Simulation summary

Compound  Space group  System  Functional  Result
Ru$_3$Ag  Pm$\bar{3}$m  on the lattice of Ru3Rh  GGA-PBEsol  DOS near E$_F$ (about ±0.2 eV) 1.448 states/eV per atom; mean magnitude of the group velocity on the Fermi surface 3.539 10⁵ m/s; DOS spin polarization near E$_F$ 16.86 %; largest local spin magnetic moment μ$_{spin}$ 0.412 μB
Zn$_5$CoO$_6$  P3m1  +2% biaxial strain in the (0001) plane, other dimensions held  GGA-PBE  largest local spin magnetic moment μ$_{spin}$ 2.670 μB
Ca$_2$Si$_3$C  R32  -  GGA-PBE  volume 18 Å^3/atom
Fe$_7$Mn  Cmmm  +0.5% biaxial strain in the (010) plane  GGA-PBEsol  magnetic moment 2.0 μ_B/atom